Computed values

Co3PdTe4 [P2/m, no. 10] by PBE (remark: doubtful) -> density of states within about 0.2 eV of the Fermi level 0.929 states/eV per atom